Calculated properties

DFT-HSE06 gives the (10-10) surface of Ti5Ta (space group P-62m) (17.4 Å film) a DOS within ~0.2 eV of E_F of 0.785 states/eV per atom.

DFT-r2SCAN gives the Cu_{Ga}⁰ defect (8-fold site) in MgCu₅Ga₂ (space group P4/mmm) (32-atom simulation cell) an average outward displacement of the defect's nearest neighbors of -0.022 angstrom and a maximum atomic displacement in the host lattice of 0.038 angstrom.